Simulation summary

When Ca3PdIn3Ge2 (P-62m) is calculated with r2SCAN meta-GGA, the L* value is 81, the CIELAB red-green coordinate a* is -3, the CIELAB b* (+ yellow, − blue) is 6 and the CIELAB chroma is 7.
When rhombohedral Ni2RhSn4 (R-3m) is calculated with r2SCAN meta-GGA, the L* value is 78, the CIELAB red-green coordinate a* is 0.00, the CIELAB b* (+ yellow, − blue) is -2 and the CIELAB chroma is 2.
We ran r2SCAN meta-GGA on tetragonal LaNiRhGe2 (I-4m2) and found that its L* value is 72, its CIELAB red-green coordinate a* is -2, its CIELAB b* (+ yellow, − blue) is 1 and its CIELAB chroma is 2.
When orthorhombic Sc5CP2 (Pbam) is calculated with r2SCAN meta-GGA, the L* value is 62, the CIELAB red-green coordinate a* is 9, the CIELAB b* (+ yellow, − blue) is -10 and the CIELAB chroma is 13.
We ran r2SCAN meta-GGA on rhombohedral Ni3Rh2 (R-3m) and found that its L* value is 88, its CIELAB red-green coordinate a* is 0.00, its CIELAB b* (+ yellow, − blue) is -1 and its CIELAB chroma is 1.
We ran r2SCAN meta-GGA on CaZnGa2 (Cmcm) and found that its L* value is 82, its CIELAB red-green coordinate a* is 2, its CIELAB b* (+ yellow, − blue) is -2 and its CIELAB chroma is 3.
When orthorhombic Hf2Cu2Al3 (Cmcm) is calculated with r2SCAN meta-GGA, the L* value is 80, the CIELAB red-green coordinate a* is 0.00, the CIELAB b* (+ yellow, − blue) is 4 and the CIELAB chroma is 4.
When tetragonal La2Rh3AlSi4 (P-4m2) is calculated with r2SCAN meta-GGA, the L* value is 73, the CIELAB red-green coordinate a* is -1, the CIELAB b* (+ yellow, − blue) is 2 and the CIELAB chroma is 2.
When Ca2Ni4Ga3Sn (P-4m2) is calculated with r2SCAN meta-GGA, the L* value is 82, the CIELAB red-green coordinate a* is 0.00, the CIELAB b* (+ yellow, − blue) is 10 and the CIELAB chroma is 10.
We ran r2SCAN meta-GGA on HfPd14Al (P4/mmm) and found that its L* value is 81, its CIELAB red-green coordinate a* is 2, its CIELAB b* (+ yellow, − blue) is 2 and its CIELAB chroma is 2.
We ran r2SCAN meta-GGA on orthorhombic NiCu5Al6 (Cmmm) and found that its L* value is 87, its CIELAB red-green coordinate a* is 0.00, its CIELAB b* (+ yellow, − blue) is 0.00 and its CIELAB chroma is 1.
We ran r2SCAN meta-GGA on tetragonal LaY5Au4 (P4/mmm) and found that its L* value is 78, its CIELAB red-green coordinate a* is 3, its CIELAB b* (+ yellow, − blue) is 11 and its CIELAB chroma is 11.
We ran r2SCAN meta-GGA on L12 TmPt3 and found that its L* value is 79, its CIELAB red-green coordinate a* is -4, its CIELAB b* (+ yellow, − blue) is -9 and its CIELAB chroma is 10.
When Zr5SnP2 (I4/mcm) is calculated with r2SCAN meta-GGA, the L* value is 74, the CIELAB red-green coordinate a* is 1, the CIELAB b* (+ yellow, − blue) is 3 and the CIELAB chroma is 3.
We ran r2SCAN meta-GGA on orthorhombic SrAu4Si (Cmcm) and found that its L* value is 84, its CIELAB red-green coordinate a* is 1, its CIELAB b* (+ yellow, − blue) is 6 and its CIELAB chroma is 6.
We ran r2SCAN meta-GGA on tetragonal ScPd9Sb2 (P4/mmm) and found that its L* value is 82, its CIELAB red-green coordinate a* is -1, its CIELAB b* (+ yellow, − blue) is 2 and its CIELAB chroma is 2.